Simulation summary

When trigonal SnIn6Au2 in P-3m1 is calculated with r²SCAN, the DOS near E_F (about ±0.2 eV) is 0.321 states/eV per atom.

When the (110) surface of MoPt2Ag in P4/mmm (7.9 Å film) is calculated with r²SCAN, the DOS near E_F (about ±0.2 eV) is 0.674 states/eV per atom.

We ran r2SCAN+SOC on tetragonal Al5Ir4Ti in P4/mmm and found that its DOS near E_F (about ±0.2 eV) is 0.260 states/eV per atom.

We ran HSE06 on a (100) slab of Rh7V3 (approximately 13 Å thick, {110} in cubic notation, with gold replacing the outermost rhodium) and found that its DOS near E_F (about ±0.2 eV) is 0.503 states/eV per atom.

We ran r2SCAN+D3(BJ) on the tetragonal Pd2Y3(100) surface in P4/mbm (t_film = 3.8 Å) and found that its DOS near E_F (about ±0.2 eV) is 1.049 states/eV per atom.

When a (001) slab of AlY3Se2 (roughly 13 angstroms thick, using the ordered phase's crystallographic axes) is calculated with optPBE-vdW, the DOS near E_F (about ±0.2 eV) is 0.242 states/eV per atom.

When the tetragonal Rh2NbCa(110) surface in P4/mmm (t_film = 11.1 Å) is calculated with rVV10, the DOS near E_F (about ±0.2 eV) is 0.812 states/eV per atom.

We ran BEEF-vdW on the orthorhombic Ga3ZnY4(100) surface in Imm2 (t_film = 9.9 Å) and found that its DOS near E_F (about ±0.2 eV) is 1.097 states/eV per atom.

When the tetragonal Zn2AuLaGe(100) surface in I4mm (t_film = 8.5 Å) is calculated with PBEsol, the DOS near E_F (about ±0.2 eV) is 0.524 states/eV per atom.

We ran LDA on Sc3FeIn3Ge2 in P-62m and found that its DOS near E_F (about ±0.2 eV) is 0.428 states/eV per atom.

When BaMgAu2Zn2 in P-3m1 is calculated with r²SCAN, the DOS near E_F (about ±0.2 eV) is 0.501 states/eV per atom.

We ran BEEF-vdW on the tetragonal Sn4AgSe5(110) surface in I4/m (t_film = 13.0 Å) and found that its DOS near E_F (about ±0.2 eV) is 0.363 states/eV per atom.

We ran optB88-vdW on the orthorhombic In2RhLa(001) surface in Cmcm (t_film = 4.0 Å) (remark: doubtful) and found that its DOS near E_F (about ±0.2 eV) is 1.501 states/eV per atom.

We ran HSE06 on the rhombohedral GaCu2AgSc4(10-10) surface in R-3m (t_film = 6.7 Å) and found that its DOS near E_F (about ±0.2 eV) is 0.629 states/eV per atom.

We ran PBEsol on the tetragonal Pt2Fe(001) surface in I4/mmm (t_film = 17.0 Å) and found that its DOS near E_F (about ±0.2 eV) is 0.823 states/eV per atom, its spin polarization P close to the Fermi level is -24.88 %, its largest on-site spin moment is 2.986 μB, its MCA energy per film area (positive: easy axis, negative: easy plane) is 35.73 mJ/m² and its local orbital moment on the most magnetic species is 0.045 μB.

When the monoclinic ordered Hf0.5Ti0.5N(100) surface in C2/m (t_film = 13.9 Å) is calculated with optB86b-vdW, the DOS near E_F (about ±0.2 eV) is 0.453 states/eV per atom.